## rock salt germanium carbide
MS2 results
remark: doubtful: it includes the strain energy of another functional's geometry
total energy with respect to the R3m structure: 820.6 meV/atom

## SnC [Fm-3m]
PET-MAD-S 1.6 (machine-learned potential) results
total energy with respect to the R3m structure: 515.0 meV/atom

## mercuric sulfide (HgS) [P4_2/mnm]
PET-OMAD-S (machine-learned potential) results
total energy with respect to the R3m structure: 26.95 meV/atom

## cubic indium(III) nitride
revTPSS results
remark: doubtful: it includes the strain energy of another functional's geometry
total energy with respect to the R3m structure: 4.71 meV/atom

## NbS2 [Pa-3]
DFT-LDA results
remark: doubtful: it includes the strain energy of another functional's geometry
total energy with respect to the R3m structure: 399.5 meV/atom

## FeCu2Al4 [I4/mmm]
optB88-vdW results
remark: doubtful: it includes the strain energy of another functional's geometry
total energy with respect to the R3m structure: -13.96 meV/atom

## 6H-silicon carbide [P6_3mc], initial structure: P63mc, variant 2
Tersoff (force field) results
total energy with respect to the R3m structure: 0.00 meV/atom

## Ba2PtCu [Amm2]
SCAN results
remark: doubtful: it includes the strain energy of another functional's geometry
total energy with respect to the R3m structure: 25.62 meV/atom

## CaInI3 [Cmcm]
rev-vdW-DF2 results
remark: doubtful: it includes the strain energy of another functional's geometry
total energy with respect to the R3m structure: -89.79 meV/atom

## silver bismuth telluride (AgBiTe2) [R-3m], R-3m before relaxation
r2SCAN+rVV10 results
total energy with respect to the R3m structure: -187.2 meV/atom

## HgSbAs [P3m1]
RPA@r2SCAN results
remark: doubtful: it includes the strain energy of another functional's geometry
total energy with respect to the R3m structure: 17.61 meV/atom

## boron monoselenide (BSe) [P6_3/mmc]
HSE results
remark: doubtful: it includes the strain energy of another functional's geometry
total energy with respect to the R3m structure: 1343 meV/atom